Calculated properties

1. SiO2(100) (I-42d)/WC(11-20) interface: r2SCAN+rVV10 (remark: this method missed its lab check) bulk static εr of the film material along the surface normal 3.75, bulk high-frequency dielectric constant of the film material along the film normal 2.20
2. TiAl(101)/W-terminated W2B(001) (CuAl2 type) interface: r2SCAN+rVV10 equilibrium interface separation deq 2.17 Å
3. SrTe(100)/Y2GeO5(10-1) interface: r2SCAN+rVV10 ideal work of separation 1.09 J/m², shortest nearest-neighbour distance across the interface 2.42 Å, interface dipole barrier -0.34 eV
4. Pnma ZrPtGe(001) on F-43m BAs(111)B: r2SCAN+rVV10 shortest nearest-neighbour distance across the interface 2.15 Å, interface dipole barrier -0.72 eV
5. Ru5Si3(010)/HfSiS(001) interface: r2SCAN+rVV10 ideal work of separation 1.37 J/m², shortest nearest-neighbour distance across the interface 2.28 Å, work function of the film minus that of the substrate 0.03 eV
6. Zn(0001)/Ti-terminated CaTiO3(010) (orthorhombic perovskite type) interface: r2SCAN+rVV10 (remark: this method failed a lab check: a work of adhesion's change between two substrates) ideal work of separation 0.72 J/m², W_adh (upper limit 2 × metal surface energy) 0.72 J/m²
7. monolayer WSi2N4 in contact with Sc(10-10): r2SCAN+rVV10 unrelaxed work of adhesion 0.380 J/m², interfacial separation d_int 2.657 Å, work function Φ of the contact 3.662 eV, shift of the vacuum level caused by the 2D overlayer -0.745 eV
8. C in place of Si at the interface of Sc3Si5(11-20) on Si(001), 1.12×10¹⁴ per cm²: r2SCAN (remark: another sort of site lies lower; an idealized interface; this method failed its lab check) E(Si site, interior of Si) − E(main interface site) 0.51 eV, energy change on moving the dopant from the main interface site to the Si lattice site in the seventh atomic layer on the Si side 0.41 eV, energy at the substitutional site in the third Si atomic layer relative to the main interface site 0.00 eV, energy at the substitutional site in the second Si atomic layer relative to the main interface site 0.04 eV, energy with respect to the main interfacial site when replacing Si in the first atomic layer of silicon 0.43 eV, energy on the Si site in the first atomic layer of Sc3Si5 relative to the main interface site 0.21 eV
9. F-43m ZnS(110) on F-43m SiGe(110): HSE06 (remark: not checked against measurements) valence band step from the substrate to the film -2.07 eV, conduction band step from the substrate to the film 0.31 eV
10. SrHCl(001) grown on Cu3VSe4(100): r2SCAN+rVV10 with HSE06 band edges valence band step from the substrate to the film -1.83 eV, conduction band step from the substrate to the film 1.52 eV
11. amorphous SiO2/largely crystalline HfO2 with an oxide layer of 75% W and 25% Yb: r2SCAN (remark: a learned potential made the glass) change in threshold voltage -0.183 V, change in thickness on adding the layer 3.942 Å, energy per cation relative to the crystalline oxide 0.073 eV
12. SiC(110) (F-43m) grown on KBr(110): r2SCAN+rVV10 with HSE06 band edges valence band step from the substrate to the film 2.22 eV, conduction band step from the substrate to the film -1.08 eV
13. CoIn2 on ZnO(0001): r2SCAN areal energy density of the interface 0.82 J/m²
14. amorphous Be0.6Si0.4O1.4/GaN interface: r2SCAN with hybrid band edges (remark: a learned potential made the glass) valence band offset (VBO, barrier for holes) 1.77 eV
15. Au(111) on GaN(11−20) (wurtzite structure): r2SCAN+rVV10 (remark: this method failed its lab check) ideal work of separation 1.40 J/m², W_adh (upper limit 2 × metal surface energy) 1.40 J/m², θc 82 deg
16. Ag2F(01-11)/BP(110) interface: r2SCAN+rVV10 shortest nearest-neighbour distance across the interface 1.43 Å, interface dipole barrier -0.60 eV
17. Rh2Si on diamond(110): r2SCAN areal energy density of the interface 4.34 J/m²
18. Al4CO4(010)/Si3Ge(210) [diamond structure (310)] interface: r2SCAN+rVV10 ideal work of separation 1.88 J/m², shortest nearest-neighbour distance across the interface 1.74 Å, interface dipole barrier -0.39 eV
19. YSn3/diamond(111) Schottky contact: r2SCAN areal energy density of the interface 2.72 J/m²
20. junction between Ge and SiGe (Ge content 21.875%), coherently strained to (001)-oriented Si0.25Ge0.75: HSE06 + spin-orbit coupling conduction band step from the first layer to the second layer -0.549 eV, valence band step from the second layer to the first layer 0.550 eV, calculated band gap of the first layer 0.704 eV, calculated band gap of the second layer 0.705 eV
21. P-4m2 AlInP2(112) [zincblende (110)] on Pna21 MgGeN2(010): r2SCAN+rVV10 with HSE06 band edges valence band step from the substrate to the film 1.42 eV, conduction band step from the substrate to the film -0.56 eV
22. CuZn(110) on MgWO4(010) (wolframite structure): r2SCAN+rVV10 (remark: this method failed a lab check: a work of adhesion's change between two substrates) ideal work of separation 0.58 J/m², W_adh (upper limit 2 × metal surface energy) 0.58 J/m², θc 130 deg
23. junction between La0.5Y0.5ScO3 and Ba0.5Sr0.5Zr0.5Ge0.5O3, coherently strained to (001)-oriented La0.5Y0.5ScO3: a dielectric-dependent hybrid + spin-orbit coupling valence band step from the second layer to the first layer 0.354 eV, calculated band gap of the first layer 6.313 eV, calculated band gap of the second layer 6.352 eV
24. P6/mmm ZrB2(10-11) on P63mc BeO(11-20): r2SCAN+rVV10 with HSE06 band edges (remark: this method failed a lab check: a barrier's change between two metals on one substrate) electron Schottky barrier 4.59 eV, hole Schottky barrier 5.00 eV